Calculated properties

| crystal | case | theory | remark | result |
|---|---|---|---|---|
| amorphous In-Ga-Zn oxide (In:Ga:Zn = 1:1:4) | In atom (bonded to 5 O; 3.19 Å from the defect) at an O vacancy holding two H (charge +2; as one H on metal and a hydroxyl; the missing O was bonded to 1 Ga and 2 Zn; nearest metals Ga at 1.8 Å, Zn at 1.9 Å, Zn at 2.9 Å, Ga at 3.3 Å and Zn at 3.4 Å) | r²SCAN | not checked against measurements; a learned potential made the glass; without the cell's charged background, about 0.2 eV higher per unit of positive charge; with the core hole its sign may differ | initial-state In 1s binding-energy shift (relative to its element's mean in the defect-free film) 0.21 eV; initial-state In 1s binding-energy shift (relative to the same atom without the defect) 0.22 eV |
| [VO$_2$(C$_2$O$_4$)(H$_2$O)]⁻(aq) | distorted trigonal bipyramidal, singlet, ligand bound by 2 carboxyl O; ligand, in any protonation state: oxalate | ωB97M-V/SMD//B3LYP-D4 with no outer waters | - | lowest Wiberg bond order from V to the ligand's carboxyl O 0.40; highest Wiberg bond order from V to the ligand's carboxyl O 0.47; lowest Wiberg bond order from V to oxo 1.83; highest Wiberg bond order from V to oxo 1.84; Wiberg bond order from V to water 0.30 |
| heavily germanium-doped GaN (P63mc, 2.78% of the gallium replaced, 1.2×10²¹ dopant atoms/cm³) | periodic dopants in the neutral charge state, lattice vectors of the r2SCAN-relaxed undoped host, spin-orbit effects omitted | HSE06 on r²SCAN geometries | this method missed its lab check | calculated change in the band gap on doping (between the host-like band edges) -0.173 eV |
| SiH2(NHtBu)2 adsorbed on β-Si3N4(0001) with 6.0 NH2 and 6.0 NH per nm² | adsorbed without dissociation, 0.67/nm² | r²SCAN+rVV10 | - | shortest hydrogen bond (N-H···N, from the adsorbate's H to the acceptor) 2.23 Å; largest change in Si-H bond length on adsorption 0.011 Å; largest change in Si-N bond length on adsorption -0.010 Å |